formula, space group, method, density of states effective mass for electrons [m_e], conduction band effective density of states Nc at 300 K [per cm³], CB1–CB2 separation within the CBM spin channel [eV], separation between Ec↑ and Ec↓ [eV], density-of-states mass md* for holes [m_e], effective density of states in the valence band at 300 K [per cm³]
Mn2V3Sb(PO4)6, #1, r²SCAN+U, 12, 1.1e+21, 0.12, 0.11, 12, 1e+21